Computed values

## PdSeO3, neutral Se vacancy in a sheet, 40-atom cell
hybrid DFT (HSE06) results
calculated widest gap near the Fermi level: 1.852 eV
calculated gap between filled and empty levels: 1.852 eV
net spin moment of the cell: 2 μB
largest spin moment on one atom: 0.603 μB